Q: What does ωB97M-V//ωB97X-D3(BJ) give for the gas-phase dissociative electron attachment e⁻ + PMe2(OiPr) → PMe(OiPr)⁻ + CH3 (remark: not checked against measurements)?
A: The 0 K thermochemical threshold energy is 2.54 eV.

Q: What does DD-PBE0 on HSE06 geometries give for Pt on Zr's site in monoclinic ZrO2 (space group P21/c) (charge -1, spin 1/2, about C1 symmetry, nucleus: Zr with 7 O at 1.99 to 2.32 Å, 3.97 Å from the atom with the most spin) (remark: not checked against measurements; this charge is never the stable one)?
A: The CQ(⁹¹Zr) is -31.8 MHz.

Q: What does DD-r2SCAN give for a Zr substitutional on Sn (ZrSn) in cassiterite (tin(IV) oxide) (most stable geometry for each charge state) (remark: not checked against measurements)?
A: The minimum principal component of the elastic dipole tensor for q = 0 (positive = expansive) is 3.0 eV, the intermediate eigenvalue of the elastic dipole tensor in charge state 0 (positive for lattice expansion) is 4.8 eV and the largest principal value of the elastic dipole tensor in charge state 0 (positive for lattice expansion) is 5.1 eV.

Q: What does r²SCAN give for the fluorine-on-oxygen substitutional defect in InGaZnO4 (amorphous, 270 K/ps cooling) (remark: a learned potential made the glass; not checked against measurements; the sites that gave a value needn't be typical)?
A: The standard deviation over sites of the reaction energy for filling the O vacancy from ½F2 (charge +2 when empty, +1 when filled, Fermi level at the CBM) is 0.57 eV.

Task: estimate the r²SCAN result for vacancy-assisted Zn migration in RuSi (ruthenium monosilicide) (space group Pm-3m) (Ru-site species + V_Ru pair, chemical-potential range cut off by elemental precipitation or spontaneous vacancies, stability against other compounds not imposed) (remark: this method missed its lab check; an upper bound; diffusion in real samples may be far faster).
Answer: activation energy of diffusion with equilibrium vacancies, Ru-rich 4.54 eV and activation energy of diffusion with equilibrium vacancies, Si-rich 4.27 eV

Task: estimate the harmonic transition-state theory on rev-vdW-DF2 result for WO2Cl2* → WOCl2* + O* on the Si-terminated tetragonal WSi2(112) surface with 4.0 N(CH3)2/nm² preadsorbed (A = 1.24 nm²) (remark: this method missed its lab check on clean surfaces' barriers; the surface itself rearranges; the layer rearranges into a higher form than its reference, and a lower one may exist; may be too fast, as any rise to the separated fragments isn't counted).
Answer: log₁₀ of the forward rate constant kf (s⁻¹) at 200 °C 2.9, log₁₀ of the forward rate constant kf (s⁻¹) at 300 °C 4.6 and log₁₀ of the forward rate constant kf (s⁻¹) at 400 °C 5.9

Q: What does DD-RSH-CAM give for a vanadium substitutional on Mg in ordered Mg0.5Zn0.5Se (space group P-4m2) (atomically ordered alloy) (remark: this method missed its lab check on levels)?
A: The 0–0 transition energy for electron capture starting from charge state +1 is 2.06 eV, the reorganisation energy λ for electron capture by a centre of charge +1 is 0.54 eV, the average phonon energy for electron capture in charge state +1 is 26 meV, the Huang–Rhys factor (lower bound) for electron capture in the +1 charge state is 20.7, the classical electron capture barrier ΔEb (initial charge +1) is 1.08 eV and the Eem (radiative e⁻ capture, initial charge +1) is 1.53 eV.

Q: What does RPBE//rev-vdW-DF2 give for the elementary step Al(CH3)3* → Al(CH3)2* + CH3* on Rh(211) in the presence of 7.5 preadsorbed CH3 per nm² (A = 1.07 nm²) (remark: an adsorbed state may be short-lived; it may split as it lands; the layer rearranges into a higher form than its reference, and a lower one may exist; the reactant is unbound in this method, so this means little)?
A: The barrier height from the adsorbed reactant to the transition state is 2.65 eV.

Task: estimate the B2GP-PLYP-D3(BJ)//ωB97X-D3(BJ) result for the gas-phase dissociative electron attachment e⁻ + NbF4(NHtBu) → NbF4⁻ + NHtBu (remark: not checked against measurements).
Answer: 0 K thermochemical threshold energy 1.89 eV

Q: What does PBE0-D3(BJ)//ωB97X-D3(BJ) give for the Ga(CH3)F2···In(CH3)2F product complex formed by gas-phase ligand exchange between GaF3 and In(CH3)3 (total electron spin 0) (remark: not checked against measurements)?
A: The 298 K enthalpy referenced to the isolated reactants is -250.4 kJ/mol.

Q: What does r²SCAN give for Pd on Ti's site in rutile TiO2 (space group P42/mnm) (net spin 1 μB at charge -1 and 2 μB at charge -2) (remark: a lower electronic state was found; depends on the cell's size; the host also self-traps holes; such barriers missed their lab check, and real ones can be far lower)?
A: The Eb (Marcus), hole capture, q = -2 is 0.10 eV.

Task: estimate the collision-limit rate theory on ωB97M-V//ωB97X-D3(BJ) result for the protonolysis reaction Nb(OH)3F2(g) + H2O(g) → Nb(OH)4F(g) + HF(g) (remark: this method missed its lab check on rates; no saddle was found, and the real rate may be far lower).
Answer: base-10 logarithm of an upper bound on the probability of reaction per collision (100 °C, high-pressure limit) -6.0, base-10 logarithm of an upper bound on the probability of reaction per collision (200 °C, high-pressure limit) -4.9, base-10 logarithm of an upper bound on the probability of reaction per collision (300 °C, high-pressure limit) -4.1 and base-10 logarithm of an upper bound on the probability of reaction per collision (400 °C, high-pressure limit) -3.6